Simulation summary

[r2SCAN] wurtzite GaN, defect pair of manganese substituting for gallium and lithium substituting for gallium, charge 0, Cs symmetry, local vibrational mode: the highest of 7, mostly of atoms other than the defect's Li: Δω_harm (¹⁴N → ¹⁵N at an N site 2.21 Å from the defect Li) = -16.9 cm-1